Calculated properties

Q: What does HSEsol give for monoclinic Ca36FN11Te18 (space group C2, monoclinic)?
A: The magnetic moment per atom is 0.00 μB/atom.

Q: What does r2SCAN meta-GGA give for W14Os3Ir15 (space group P1)?
A: The magnetic moment per atom is 0.00 μB/atom.

Q: What does r2SCAN+rVV10 give for rhombohedral Cs2O9Zr4 (space group R-3m, rhombohedral)?
A: The magnetic moment per atom is 0.00 μB/atom.

Task: estimate the HSE06 hybrid DFT result for wurtzite zinc(II) sulfide (space group P63mc, hexagonal).
Answer: magnetic moment per atom 0.00 μB/atom